MoCo3SiGe3 (space group P1) / WC (remark: doubtful: it includes the strain energy of another functional's geometry) / formation enthalpy: -0.19 eV/atom
In3Ga2Al3P8 (space group Pm) / DFT-LDA (remark: doubtful: it includes the strain energy of another functional's geometry) / formation enthalpy: -0.40 eV/atom